Calculated properties

methylated amorphous SiO2 (a model of SiOCH), with 2.8 Si-CH3 and 1.4 OH per nm², carrying the product of Mo(CO)6 → Mo(CO)5* + CO, reaction Mo(CO)5* + H2 → Mo(CO)5(H2) (which leaves the surface), 1.45 nm² surface unit cell, gas-phase pressure of 10 Pa by transition-state theory on r²SCAN+rVV10 (remark: not checked against measurements; one patch of a glass that a learned potential made; the slab may have a lower form) -> activation energy for reaction out of the adsorbed state from the Arrhenius equation at 250 °C 0.48 eV, lg(A/s⁻¹) for the forward reaction of the adsorbed reactant, T = 250 °C 11.8, decadic logarithm of the rate coefficient in s⁻¹ for reaction out of the adsorbed state at 250 °C 7.1, lg(k$_{rev}$/s⁻¹), T = 250 °C 9.4, log10 of the reaction probability at 250 °C -5.5
amorphous Si$_{3}$N$_{4}$ surface with 4.3 NH$_{2}$ nm⁻² and 4.3 NH nm⁻², reaction [C2H4S2]H* + Ru(EtCp)2 → [C2H4S2]Ru(EtCp)* + EtCpH (Ru(EtCp)2 = bis(ethylcyclopentadienyl)ruthenium) at a full inhibitor layer of 1,2-ethanedithiol (bound by ethanedithiol + NH2* → C2H5S2* + NH3; 3.4 per nm²), less one molecule per cell,, 1.16 nm² surface unit cell, gas-phase pressure of 10 Pa by transition-state theory on r²SCAN+rVV10 (remark: not checked against measurements; a lower path may exist; its edge-sharing tetrahedra may be unusually reactive; one patch of a glass that a learned potential made; the reference layer relaxed to a lower form; the slab has a lower form; with estimated vibrations) -> activation energy for reaction out of the adsorbed state from the Arrhenius equation at 250 °C 1.59 eV, lg(A/s⁻¹) for the forward reaction of the adsorbed reactant, T = 250 °C 13.8, decadic logarithm of the rate coefficient in s⁻¹ for reaction out of the adsorbed state at 250 °C -1.4, lg(k$_{rev}$/s⁻¹), T = 250 °C 3.8, log10(r$_{fwd}$ / s⁻¹) per site at 250 °C, reverse reaction neglected -8.6